Simulation summary

(01-15) B<sub>2</sub>Na<sub>3</sub>Pt<sub>7</sub> surface [R-3m] | DFT-r2SCAN | work function 4.14 eV